Simulation summary

Calculations on a Ge atom (in GeH3; bonded to 3 H, and to Al of the surface) of the adsorbed product of the step GeH4 → GeH3* + H* on bare (111)-oriented aluminum surface (surface coverage 0.91 nm⁻²) with RPBE ΔSCF on r2SCAN+rVV10 geometries (remark: not checked against measurements; a 3p hole stands in for the 3d one; the product may have lower forms) yield an EB(Ge 3d5/2) + Φ(adsorbate-free surface) − EB(Ge 3d5/2 of Ge bonded to 4 H in gas-phase GeH4) of -3.67 eV.
Calculations on a C-on-Zn substitution in MgZn3Se4 (P-43m) (ordered alloy, under the most favorable growth conditions for the defect, Δμ_C = 0 eV and Δμ_Zn = -1.67 eV relative to the elemental phases) with r2SCAN with HSE06 band edges (remark: an unsure finite-size correction; not checked against measurements) yield a formation energy in the -4 charge state with the Fermi level at the valence band maximum of 15.32 eV.
With r2SCAN + T-matrix, we obtain for a S-on-O substitution in zincite (ZnO) (zero net charge) (remark: not checked against measurements) a lowest phonon resonance frequency (sharp or broad resonance) in the scattering phase shifts of 2.7 THz.
With PW6B95-D3(BJ)//ωB97X-D3(BJ), we obtain for the reactant complex of the gas-phase abstraction W((CH3)3CN)2(N(CH3)2)2 + OH → W((CH3)3CN)2(CH3NCH2)(N(CH3)2) + H2O (S = 1/2) (remark: not checked against measurements) an enthalpy at 298 K with respect to the infinitely separated reactants of -166.9 kJ/mol.
With HSE06, we obtain for a Hf-on-Y substitution in cubic Y2O3 (Ia-3) (charge 0, spin 1/2, on the Y site with 6 O at a mean 2.28 Å, about C1 symmetry, nucleus: Y with 6 O at 2.24 to 2.38 Å, 3.82 Å from the atom with the most spin) (remark: hardly checked against measurements for such a metal; the orbital term is left out, and may be large; the isotropic part lacks core polarization) a ⁸⁹Y principal hyperfine coupling constant (smallest in magnitude) of -27.0 MHz, an intermediate-magnitude principal value of the ⁸⁹Y hyperfine tensor of -28.3 MHz and a largest-magnitude principal component of A(⁸⁹Y) of -37.5 MHz.
Calculations on a Si atom (bonded to 3 O at 1.63 to 1.65 Å and 1 Si at 2.53 Å; 1.3 Å from the defect's centre; 4.6 Å into the amorphous SiO2 from the interface) at an O vacancy (charge 0; 5.6 Å into the amorphous SiO2 from the interface) in a stack of SiO2 on Si(001) (model 3) with HSE06 (remark: one small model of the interface) yield an IAO-derived net atomic charge q(Si) in the ground state of 1.40 e.
Calculations on the etch step COF2(g) → COF (on 1 O) + F (on 1 W) (COF2 breaking its C-F bond) on uncovered monoclinic WO3 (001) (lateral cell area of 1.08 nm²) with r2SCAN+rVV10 yield a Bader charge on the reacting O atom in the transition state of -0.88 e.
Calculations on an H atom (neighbours Zn at 1.66 Å (which has 3 O), Zn at 1.69 Å (2 O); nearest O at 2.63 and 2.93 Å) at an O vacancy holding one H (charge -1; as H on metal; the missing O was bonded to 1 Ga and 2 Zn; nearest metals Zn at 1.4 Å, Ga at 1.6 Å, Zn at 2.3 Å, Zn at 3.2 Å and Zn at 3.3 Å) in amorphous Ga-Zn mixed oxide with a molar Ga-to-Zn ratio of 1:2 with r²SCAN (remark: such values missed their lab check, which had only other elements; a learned potential made the glass; metals trap two of the electrons, and in HSE06 such forms are almost never as stable as charge +1) yield an electric quadrupole coupling constant C_Q of the ²H nucleus of 0.063 MHz and an electric-field-gradient (EFG) asymmetry η of 0.42.
Calculations on HCOOH* + Cl* → HCOO* + HCl* on Mo(321) (7.2 Cl/nm² precoverage) (simulation cell of 1.11 nm² in the surface plane) with RPBE//rev-vdW-DF2 (remark: the layer rearranges into a higher form than its reference, and a lower one may exist; the barrier may be too high, as the path starts above the reactants' lowest state) yield an E_act vs. separately adsorbed reactants of 1.59 eV.
With HSE06, we obtain for Cu in an interstitial position complexed with a C-on-O substitution in alpha-quartz SiO2 (charge +2, spin 1/2, about C1 symmetry, nucleus: O with 2 Si at 1.60 to 1.61 Å, 2.67 Å from the atom with the most spin) (remark: may be spin-contaminated) a smallest-magnitude principal value of the ¹⁷O hyperfine tensor of -16.8 MHz, an intermediate-magnitude principal value of the ¹⁷O hyperfine tensor of -18.5 MHz, a ¹⁷O principal hyperfine coupling constant (largest in magnitude) of -32.9 MHz and a core contribution to the ¹⁷O Fermi contact term of 4.29 MHz.
Calculations on an H atom (neighbours Ga at 1.67 Å (which has 4 O), In at 2.12 Å (4 O); nearest O at 2.55 and 2.66 Å) at an O vacancy holding one H (charge 0; as H on metal; the missing O was bonded to 1 In and 2 Ga; nearest metals Ga at 1.7 Å, In at 2.2 Å, Ga at 2.8 Å, Ga at 2.8 Å and Ga at 3.3 Å) in amorphous mixed oxide of indium, gallium and zinc in the atomic proportions 1:3:2 with HSE06 on r2SCAN geometries (remark: a learned potential made the glass; this form is never the stable one in HSE06) yield a s-projected atomic spin population (PAW sphere) of 0.002 electrons.
Calculations on interstitial F in B-Nb2O5 (C2/c) with G₀W₀@r2SCAN + r2SCAN relaxation energies (remark: a lower state may be missing; the host's gap is unsure; the carriers probably lie mostly on the host's atoms; the guest may have taken a host atom's site; not converged with the cell's size; not checked against measurements) yield an ε(2+/1+) − Ev of 1.81 eV.